AlSe(0001) slab (P6$_{3}$/mmc) by r2SCAN+rVV10 => ionisation energy 5.81 eV
PbCu2HgSeS3 (Cm) by r²SCAN => ρ$_{calc}$ 6.43 g/cc, formation energy with respect to competing phases 95 meV atom⁻¹, crystal binding energy relative to isolated atoms 3.08 eV/atom, density of states at the Fermi level 0.23 per eV per atom
LaPt$_{4}$Zn$_{6}$ (P$\bar{6}$m2) by r²SCAN => cell volume per atom 16.9 Å³/atom
ZnIn$_{2}$SnP$_{4}$ (I$\bar{4}$) by G0W0 with spin-orbit coupling => theoretical band gap E$_{g}$ 1.44 eV
MgCd4Se5 (I-4) by HSE => total magnetic moment per atom 0.00 μ_B/atom
TaSb$_{3}$O$_{7}$ (P2$_{1}$) by HSE => minimum direct CB1–CB2 splitting near the CBM (HSE06, up to 5 eV) 0.22 eV
Cu$_{2}$HgSiTe$_{2}$Se$_{2}$(100) slab (P1) by r²SCAN => E$_{surf}$ 0.29 J m-2
Ca2PO3N (Pnma) by r²SCAN => theoretical band gap E$_{g}$ 4.63 eV